{"formula": "monolayer phosphorene on Au(111)", "xc": "r²SCAN+rVV10 with HSE06 band edges", "remark": "this method failed a lab check: a barrier's change between two contacts, against spectra", "electron barrier [eV]": 0.592, "hole barrier [eV]": 0.926}
{"formula": "Zn0.5Cd0.5Te/CdS0.25Te0.75 heterojunction grown on CdTe(001)", "xc": "HSE06 with spin–orbit coupling", "electron barrier from the first layer into the second [eV]": -0.439, "hole barrier from the first layer into the second [eV]": 0.161, "calculated first layer's gap [eV]": 1.338, "calculated second layer's gap [eV]": 1.060}
{"formula": "P42/mnm MoO2(100)/Aea2 Si2CN4(100) junction", "xc": "r²SCAN+rVV10", "remark": "this method failed a lab check: work of separation", "work of separation [J/m²]": 1.52}
{"formula": "I-42d ZnCN2(110)/Cmc21 SrBi2Ta2O9(110) junction", "xc": "r²SCAN+rVV10", "work of separation [J/m²]": 0.83, "shortest distance across [Å]": 2.00, "interface dipole [eV]": 1.21}
{"formula": "rock salt-type VN(001) covered by Fe(110)", "xc": "r²SCAN+rVV10", "work of separation [J/m²]": 2.72, "work of adhesion (at most twice the metal's surface energy) [J/m²]": 2.72, "contact angle [degrees]": 92, "spacing [Å]": 1.72}
{"formula": "In0.875Ga0.125As0.8125P0.1875/InAs0.25P0.75 heterojunction grown on In0.6875Ga0.3125As(001)", "xc": "HSE06 with spin–orbit coupling", "electron barrier from the first layer into the second [eV]": 0.257, "hole barrier from the first layer into the second [eV]": 0.265, "calculated first layer's gap [eV]": 0.538, "calculated second layer's gap [eV]": 1.060}
{"formula": "P-4m2 Ga2AsP(001) [zincblende (100)] with a F-43m BN(100) overlayer", "xc": "r²SCAN+rVV10 with HSE06 band edges", "valence offset (film less substrate) [eV]": -0.87, "conduction offset (film less substrate) [eV]": 3.16}
{"formula": "ZrO2(100) (polar orthorhombic hafnia type) covered by Ga(010)", "xc": "r²SCAN+rVV10", "spacing [Å]": 1.69}
{"formula": "a-SiZnO3 on an InGaAs2 substrate", "xc": "dielectric-dependent PBE0", "remark": "a learned potential made the glass; this method failed its lab check", "calculated insulator gap [eV]": 6.405}
{"formula": "Hf2Cu on InP(001)", "xc": "DFT-r2SCAN", "interface energy [J/m²]": -0.57}
{"formula": "I4/mmm MoSi2(001) deposited on F-43m InSb(110)", "xc": "r²SCAN+rVV10 with HSE06 band edges", "remark": "this method failed a lab check: a barrier's change between two metals on one substrate", "electron barrier [eV]": -0.20, "hole barrier [eV]": 0.29}
{"formula": "PtSi/O-terminated diamond(001) interface", "xc": "r²SCAN with HSE06 band edges", "remark": "this method failed its lab check", "electron barrier [eV]": 2.96, "hole barrier [eV]": 2.34}
{"formula": "P-6m2 MoP(10-10)/P42/mnm ZnF2(110) junction", "xc": "r²SCAN+rVV10", "shortest distance across [Å]": 1.88, "interface dipole [eV]": -0.22}
{"formula": "I41/a BaMoO4(001)/P-43m Cu3NbS4(100) junction", "xc": "r²SCAN+rVV10", "shortest distance across [Å]": 1.99}
{"formula": "Cmcm InVO4(010) on P212121 BaGeO3(001)", "xc": "r²SCAN+rVV10 with HSE06 band edges", "valence offset (film less substrate) [eV]": 0.18, "conduction offset (film less substrate) [eV]": -0.67}
{"formula": "TaMoN/SiGe(001) interface", "xc": "r²SCAN with HSE06 band edges", "remark": "this method failed its lab check", "electron barrier [eV]": 0.77, "hole barrier [eV]": 0.27}
{"formula": "P-3m1 PdTe2(0001) deposited on I41/amd TiO2(101)", "xc": "r²SCAN+rVV10 with HSE06 band edges", "remark": "this method failed a lab check: a barrier's change between two metals on one substrate", "electron barrier [eV]": 0.33, "hole barrier [eV]": 3.26}
{"formula": "Zr-ended aluminium diboride-type ZrB2(0001) covered by Al3Sc(111)", "xc": "r²SCAN+rVV10", "work of separation [J/m²]": 3.47, "work of adhesion (at most twice the metal's surface energy) [J/m²]": 3.00, "contact angle [degrees]": 0, "spacing [Å]": 2.57}
{"formula": "Cc Ga2Se3(010)/P-4m2 CdZnTe2(100) [zincblende (110)] junction", "xc": "r²SCAN+rVV10", "work of separation [J/m²]": 0.36, "shortest distance across [Å]": 2.65, "interface dipole [eV]": 0.28}
{"formula": "O in an interstitial site at the interface between TiSi(010) and the Si(110) substrate", "case": "1.59×10¹⁴/cm²", "xc": "DFT-HSE06", "remark": "a nearly equal site gives another shift; the contact is strongly strained; an idealized interface; the same calculation in r2SCAN failed its lab check", "energy relative to the main interface site (as an interstitial, in the interior of Si) [eV]": 0.45, "energy relative to the main interface site (as an interstitial, in the interface) [eV]": 0.00, "energy relative to the main interface site (as an interstitial, in the interior of TiSi) [eV]": 1.93}
{"formula": "crystalline HfAlN2 electrode on a-Al2O3, with 7 interfacial O atoms per nm²", "xc": "DFT-r2SCAN", "remark": "a learned potential made the glass; this method failed its lab check", "effective work function [eV]": 5.581}
{"formula": "Fm-3m MgO(100)/Ibam Ba2ZnAs2(010) junction", "xc": "r²SCAN+rVV10", "work of separation [J/m²]": 0.50, "shortest distance across [Å]": 2.98, "interface dipole [eV]": 0.09}
{"formula": "I4/mcm Ta2Si(101) on P4/nmm Ba2OTe(001)", "xc": "r²SCAN+rVV10", "remark": "this method failed a lab check: work of separation", "work of separation [J/m²]": 0.97}
{"formula": "I-42d CdSnAs2(100) with a P-4m2 AlInAs2(001) [zincblende (100)] overlayer, fit 4", "xc": "r²SCAN+rVV10 with HSE06 band edges", "remark": "not checked against measurements", "valence offset (film less substrate) [eV]": -0.33, "conduction offset (film less substrate) [eV]": 0.88}
{"formula": "P42/nmc HfO2(001) (distorted by relaxation)/Im-3m W(100) junction", "xc": "r²SCAN+rVV10", "remark": "this method missed its lab check", "electronic permittivity of the film along the normal": 4.59}
{"formula": "Zr3Si2/Si(111) interface, with C segregated at the interface", "xc": "r²SCAN with HSE06 band edges", "remark": "this method failed its lab check", "electron barrier [eV]": 0.41, "hole barrier [eV]": 0.71}
{"formula": "a-B0.7Sr0.3O1.35 on a GaN substrate", "xc": "DFT-r2SCAN", "remark": "a learned potential made the glass", "insulator density [g/cm³]": 2.665, "insulator's optical permittivity": 2.302}
{"formula": "Pm-3m LaAlO3(110)/Fm-3m TiN(100) junction", "xc": "r²SCAN+rVV10", "remark": "this method missed its lab check", "static permittivity of the film along the normal": 29.7}
{"formula": "crystalline Mo3AlN4 electrode on a-HfSiO4, with 4.5 interfacial O atoms per nm²", "xc": "r²SCAN with HSE06 band edges", "remark": "a learned potential made the glass; doubtful", "hole barrier [eV]": 3.594}
{"formula": "a-LuScO3 on a 4H-SiC substrate", "xc": "DFT-r2SCAN", "remark": "a learned potential made the glass", "insulator density [g/cm³]": 6.687, "insulator's optical permittivity": 3.923}
{"formula": "Mg in place of Ga at the interface of Pt(110) on β-Ga2O3(100)", "case": "1.89×10¹⁴ per cm²", "xc": "DFT-r2SCAN", "remark": "a lone dopant may differ; an idealized interface; this method failed its lab check on Si and Ge", "shift of the electron barrier (doped less clean) [eV]": 0.58}
{"formula": "crystalline Nb3YC4 on amorphous HfSiO4 with 7 O/nm² between them", "xc": "r²SCAN with HSE06 band edges", "remark": "a learned potential made the glass; doubtful", "hole barrier [eV]": 4.655}